At the DFT-r2SCAN level, a (010)-oriented Ba2LaTaO6 surface (No. 12) (film 12.1 angstroms in thickness) shows an ionization potential of 5.13 eV.

According to PBEsol+D3, CdAlGaSe4 (No. 82) has a formation energy of -0.69 eV/atom.

According to DFT-PBE, the (110) surface of B2 GaCo (Pm-3m) (12.2 Å film) has a density of states within about 0.2 eV of the Fermi level of 0.600 states/eV per atom.

At the DFT-r2SCAN level, a tungsten-for-titanium substitution in TiCo2Be (No. 225) (doped with 12.5% tungsten) (remark: doubtful) shows a density of states within about 0.4 eV of the Fermi level of 0.335 states/eV per atom.

At the PBE+D3(BJ) level, a 2D sheet of Bi2InSbS6 (No. 8) (2 ML) shows a mean distance to the nearest neighbour of 2.567 Å, a height between the outermost atoms of 15.72 Å and a mean spacing of the layers of 8.844 Å.

At the GFN1-xTB (tight binding) level, Si6Sn5Ge (No. 157) shows a shear modulus (Hill average) of 24.46 GPa, a Young's modulus (Hill average) of 65.91 GPa, a highest zone-centre vibration of the computed cell of 457.9 cm⁻¹, an energy of mixing from SiGe and SiSn in the P-6m2 structure of -75.38 meV/atom, a Poisson's ratio (Hill average) of 0.347 and a Vickers hardness (empirical estimate) of 3.694 GPa.

At the DFT-PBE level, a (001)-oriented PdAu2 surface (No. 63) (film 4.1 angstroms in thickness) (remark: doubtful) shows a density of states within about 0.2 eV of the Fermi level of 0.596 states/eV per atom.

At the DFT-PBEsol level, the (001) surface of diamond-cubic Ge (Fd-3m) (21.3 Å film, hydrogen-capped) shows a distance between the film's outermost nuclei other than H of 19.79 Å and a shortest distance between two atoms other than H of 2.442 Å.

According to PBE+D3, Al4As3PO16 (No. 82) has an energy of mixing from AlAsO4 and AlPO4 in the I-4 structure of 1.590 meV/atom.

According to HSE06@PBE, olivine-type Mg2SnS4 has a calculated widest gap near the Fermi level of 3.100 eV and a calculated gap between filled and empty levels of 3.100 eV. In experiments on it, the band gap is 2.05 eV (orthorhombic, approximate).

At the DFT-PBE level, a (001)-oriented orthorhombic platinum silicide surface (No. 62) (film 8.9 angstroms in thickness) shows a work function of 4.68 eV. Experimentally, PtSi (Pnma) has a work function of 5.4 eV (300 K).

According to RPBE, a (001)-oriented MoCrSi2 surface (No. 4) (film 9.4 angstroms in thickness) (remark: doubtful: it includes the strain energy of another functional's geometry) has a surface energy of 2.14 J/m2.

At the DFT (LDA) level, a zinc-for-aluminum substitution in Hf2CuAl3 (No. 166) (substituted fraction x = 1/12) (remark: doubtful: it includes the strain energy of another functional's geometry) shows a substitution energy of 0.44 eV.

At the PBE+D3(BJ) level, a sheet of Cu2WS4 (P-42m) (1 layer) shows a mean distance to the nearest neighbour of 2.264 Å, a height between the outermost atoms of 2.613 Å and a lattice constant a of 5.391 Å.

At the DFT-PBE level, gamma-HMnO2 (No. 14) (remark: not the ground state) shows a largest spin moment on one atom of 3.734 μB.

According to DFT-PBE, Si2CGe (No. 160) has a density of states within about 0.4 eV of the Fermi level of 0.193 states/eV per atom.

According to DFT-PBEsol, a (010)-oriented CdHg2Te3 surface (No. 44) (film 20.7 angstroms in thickness) has a surface energy of 0.18 J/m2.

At the DFT-PBEsol level, CaPbS2 (No. 166) shows a lowest optical phonon at the zone centre (negative if imaginary) of 75.52 cm⁻¹ and a mean electronic relative permittivity of 7.737.

At the DFT-PBE level, a (010)-oriented HfWO4 surface (No. 65) (film 7.0 angstroms in thickness) shows a surface energy of 0.80 J/m2.

At the DFT-PBE level, a neutral carbon vacancy in MgCNi3 (No. 221) (35-atom supercell) shows a density of states within about 0.4 eV of the Fermi level of 0.672 states/eV per atom, a spin polarisation near the Fermi level of -3.73 % and a largest spin moment on one atom of 0.165 μB.

At the DFT-PBE level, ScInN2 (No. 123) shows a volume of 12.3 Å³/atom.

At the DFT-PBEsol level, a (010)-oriented WMoO4 surface (No. 65) (film 7.0 angstroms in thickness) shows a mean distance to the nearest neighbour of 1.930 Å, a distance between the film's outermost nuclei of 6.803 Å and a shortest distance between two atoms of 1.854 Å.

At the DFT-PBE level, the (110) surface of In2TeSe (P4/mmm) (6.1 Å film) shows a mean distance to the nearest neighbour of 2.921 Å, a distance between the film's outermost nuclei of 3.567 Å and a shortest distance between two atoms of 2.759 Å.

At the MACE-MPA-0+D3(BJ) (machine-learned potential) level, a neutral silicon vacancy (site 1 of 2) in GeSi3O8 (No. 71) (48-atom supercell, elemental reference states) shows a formation energy of 14.07 eV.

According to DFT-PBEsol, In3AlAsSb3 (R3m) has a density of states within about 0.4 eV of the Fermi level of 0.503 states/eV per atom.

At the DFT-PBE level, a (110)-oriented Ti2CoAl3 surface (No. 99) (film 6.1 angstroms in thickness) (remark: doubtful: it includes the strain energy of another functional's geometry) shows a surface energy of 1.70 J/m2.

According to PBE+D3(BJ), a 2D sheet of In2SeS (No. 160) (1L nanosheet) (remark: doubtful) has an electron affinity of 4.54 eV.

At the HSE06@PBE level, a (11-20)-oriented Al2CS surface (No. 160) (film 10.4 angstroms in thickness) shows an electron affinity of 3.52 eV.

At the DFT-PBE level, WMoO6 (No. 6) (remark: doubtful) shows a hole mass (harmonic mean over directions) of 1.757 m_e.

According to DFT-PBE, neutral interstitial lithium in InAlS3 (No. 194) (30-atom supercell, elemental reference states) (remark: doubtful: it includes the strain energy of another functional's geometry) has a formation energy of -0.14 eV.

According to DFT-PBEsol, Cd5Se4Te (No. 8) has a lattice constant a of 7.549 Å, a lattice constant b of 21.82 Å and a lattice constant c of 4.364 Å.

At the DFT-PBE level, a (001)-oriented hexagonal lanthanum oxide surface (No. 164) (film 18.1 angstroms in thickness) shows an electron affinity of 1.47 eV. In the lab, La2O3 (P-3m1) shows an electron affinity of 1.9 eV.